Computed values

Calculations on Al2GeSiO7 [Cm] with mBJ yield a calculated band gap of 5.34 eV.
Calculations on rhombohedral Mn3SeO6 [#146] with RPBE yield a largest spin moment on one atom of 3.824 μB.
Calculations on tetragonal Mn2KCs3F12 [#115] with r2SCAN meta-GGA yield a net magnetic moment of 0.33 μB per atom.
With DFT (PBE), we obtain for tetragonal AlScGaN3 [#107] a density of 5.056 g/cm³, a mean distance to the nearest neighbour of 2.043 Å, a lattice constant a of 3.079 Å, a lattice constant c of 12.73 Å and a mean distance from the Ga site to its 6 nearest neighbours of 2.162 Å.
Calculations on orthorhombic TaLaBa2O6 [#25] (under 4 GPa) with mBJ yield a calculated band gap of 3.64 eV.
With DFT (PBEsol), we obtain for rhombohedral TiSi3C4 [#160] a hole mass (harmonic mean over directions) of 0.733 m_e, a shear modulus (Hill average) of 86.21 GPa, a Young's modulus (Hill average) of 226.8 GPa, an elastic constant C11 of 413.0 GPa and an elastic constant C12 of 113.4 GPa.
Calculations on cubic ZnNiNb6 [#200] with DFT (PBE) yield a density of states within about 0.2 eV of the Fermi level of 1.452 states/eV per atom.
With SevenNet-l3i5 (machine-learned potential), we obtain for rhombohedral Al2Zr5C3 [#166] (remark: without LO-TO splitting) a highest zone-center phonon frequency of 594 cm⁻¹.
With DFT (PBEsol), we obtain for Co3Pd [P-6m2] a lattice constant a of 2.570 Å, a lattice constant c of 8.175 Å, a density of 10.06 g/cm³ and a mean distance to the nearest neighbour of 2.464 Å.
With r2SCAN meta-GGA, we obtain for GaBP2 [P3m1] a lowest optical phonon at the zone centre (negative if imaginary) of 128.2 cm⁻¹.
Calculations on trigonal GaAl3N4 [#156] ([1-100], [0001] shear strain component = +4.5%) with DFT (PBE) yield a mean electron effective mass of 0.27 electron masses.
Calculations on CdZn4SSe4 [R3m] with revPBE+D3(BJ) yield a mean electron effective mass of 0.10 electron masses.
With MACE-MPA-0 (machine-learned potential), we obtain for monoclinic Al3In3Au2Co2 [#6] a bulk modulus of 103 GPa.
Calculations on rhombohedral AlTiBi2O6 [#146] with MACE-MPA-0 (machine-learned potential) yield a volume of 12.1 Å³ per atom.
With DFT (PBE), we obtain for monoclinic GeSi2 [#12] (remark: doubtful) a mean electron effective mass of 0.19 electron masses.
Calculations on ZrVC2 [C2/m] (+1.6% uniaxial strain along [100]) with RPBE yield a density of states within about 0.2 eV of the Fermi level of 0.449 states/eV per atom.
Calculations on trigonal titanium dioxide (TiO2) [#154] (ε_biax = +0.8% in the (0001) plane) with GFN1-xTB (tight binding) yield a mean electron effective mass of 1.98 electron masses. When unstrained TiO2 (anatase, I41/amd) is measured, the electron mass is 1 m_e (approximate).
With PBE+D3(BJ), we obtain for orthorhombic AlGaInP3 [#44] a volume of 22.0 Å³ per atom.
Calculations on hexagonal CrNbSi [#189] (uniaxial [11-20] strain of +1.6%) with DFT (PBE) yield a lattice constant a of 6.653 Å, a lattice constant c of 3.293 Å, a density of 6.764 g/cm³, a mean distance to the nearest neighbour of 2.483 Å, a shortest distance from Cr to its first shell of neighbours of 2.365 Å and a longest distance from Cr to its first shell of neighbours of 2.964 Å. In the lab, unstrained CrNbSi (Fe2P type, P-62m) shows a = 6.597, c = 3.354 Å and a density of 6.6 g/cm³ (direct density measurement).
With DFT (PBE), we obtain for orthorhombic NbTaO5 [#25] (-3% [001] uniaxial strain, lateral dimensions fixed) a mean electron effective mass of 0.53 electron masses.
Calculations on Sn2SrCaTi4O12 [I4/mmm] with DFT-LDA yield a density of 5.435 g/cm³, a mean distance to the nearest neighbour of 2.060 Å, a lattice constant a of 5.452 Å, a lattice constant c of 15.39 Å and a mean distance from the Sn site to its 12 nearest neighbours of 2.761 Å.
Calculations on tetragonal TaAlCa2O6 [#123] with rSCAN (remark: doubtful) yield a mean electron effective mass of 0.42 electron masses.
With r2SCAN meta-GGA, we obtain for MnP-type tungsten phosphide [#62] (uniaxial [100] strain of -0.5%) a density of states within about 0.2 eV of the Fermi level of 0.374 states/eV per atom.
With GLLB-SC, we obtain for sinoite (disilicon dinitride oxide) (uniaxial [100] strain of -2.4%) (remark: doubtful) a hole mass (harmonic mean over directions) of 4.170 m_e.